With r2SCAN + Boltzmann transport with a constant mean free path, we obtain for the yttrium platinum germanide YPtGe₂ [#71] (crystal structure from r²SCAN, cell edges a, b, c in order of increasing length) (remark: this method missed its lab check; so anisotropic that a polycrystal's value can lie far from the mean) a Hall carrier concentration n_H at 295 K (from the magnitude of the mean R_H) of 1.63 ×10²² cm⁻³ and a Hall mobility at 295 K normalized to a 1 nm mean free path of 1.52 cm²/(V s).